With PBEsol at r²SCAN's lattice, we obtain for the Sn_C–Cᵢ complex in diamond (C) (charge state -1, Cs symmetry) (remark: the defect has a further local mode, which wasn't calculated) a mean distance from C to 2 C neighbours (for the defect's C) of 1.351 Å.